At the r2SCAN+rVV10 level, the BiSb3Te6(0001) surface (R3m) shows a surface energy of 0.16 J/m².
At the DFT (r2SCAN) level, the SnPd7Sb2(0 0 1) surface (I4/mmm) shows a surface energy of 0.94 J/m².
At the r2SCAN+rVV10 level, the InAsS(1 0 0) surface (P21/m) shows a surface energy of 0.45 J/m².
At the DFT (r2SCAN) level, the VCu3Se3S(0001) surface (R3m) (remark: may be polar) shows a surface energy of 0.64 J/m².
At the r2SCAN+rVV10 level, the Nd8P4S3(0 0 1) surface (C2/m) shows a surface energy of 0.88 J/m².
At the DFT (r2SCAN) level, the Al3Co2(1 1 0) surface (I4/mmm) shows a surface energy of 1.84 J/m².
According to r2SCAN+D4, the (101) surface of Ho3AlC3 (Pmma) (remark: perhaps lowered by a distortion) has a surface energy of 1.41 J/m².
According to DFT (r2SCAN), the magnesium hafnate(0001) surface (R-3) has a surface energy of 1.07 J/m².
At the DFT (r2SCAN) level, the Ga3Cu2Hf2(0 2 1) surface (Cmcm) shows a surface energy of 1.77 J/m².
According to r2SCAN+rVV10, the (401) surface of S8O (Pca21) has a surface energy of 0.17 J/m².
At the r2SCAN+D4 level, the As2Se6S(2 0 1) surface (C2/m) shows a surface energy of 0.33 J/m².
At the DFT (r2SCAN) level, the (120) surface of Ca5Ga2As6 (Pbam) (remark: perhaps lowered by a distortion) shows a surface energy of 0.86 J/m².